Simulation summary

When the reaction SiCl2OCH(CH3)2* → CH3CH(CH3)O* + SiCl2* on Si/Ti-terminated C54-TiSi2(131) (axes a < b < c) is calculated with rev-vdW-DF2 (remark: the saddle has no imaginary mode on a rigid slab; the barrier may be too low, as DFT didn't follow the whole path), the transition-state O–Si bond length for the bond being broken is 2.67 Å, the net QTAIM charge on the adsorbate in the transition state is -0.92 e and the zero-point vibrational energy correction to the forward reaction barrier is -0.03 eV.
When SiClOCH$_3$* → CH$_3$O* + SiCl* on the Si-terminated HfSi(210) surface (b < c < a) is calculated with rev-vdW-DF2, the transition-state O–Si bond length for the bond being broken is 2.53 Å, the absolute value of the transition-state imaginary frequency, frozen slab is 130 cm⁻¹, the net QTAIM charge on the adsorbate in the transition state is -0.77 e and the zero-point vibrational energy correction to the forward reaction barrier is -0.02 eV.